At the DFT-r2SCAN level, the Hf2Ta2C3(001) surface in C2/m (15.9 Å film) shows a workfunction of 3.9 eV.
At the EAM (force field) level, CoPdNi3 in Cm shows a V/N of 12 A^3/atom.
According to DFT-PBEsol, Ga(Ge) in GeO2 in Pnma (1 in 8) has a substitution energy of 1.8 eV.
According to HSEsol, the (110) surface of MnFe2CoNi2 in P4mm (3.5 Å film) has a density of states within about 0.2 eV of the Fermi energy of 0.297 states/eV per atom, a spin polarization near the Fermi level of -9.20 % and a largest atomic spin magnetic moment of 4.164 μ_B.